DFT results

Measurements on NbLi3S4 (rock salt) find a density of 2.92 g/cm³ (powder, mechanochemically prepared, may contain amorphous phase, gas pycnometry).
Task: estimate the PBEsol result for NbLi3S4 (P-43m).
Answer: lattice constant a 6.011 Å, density 1.850 g/cm³, mean distance to the nearest neighbour 2.357 Å, shortest distance from S to its first shell of neighbours 2.265 Å and longest distance from S to its first shell of neighbours 2.511 Å